DFT results

When a Heusler YAg$_2$In(110) slab (film 7.3 angstroms in thickness) is calculated with LDA, the electron work function is 4.09 eV. When SrVZnF6 in P312 is calculated with r2SCAN, the heat of formation is -3.27 eV atom⁻¹.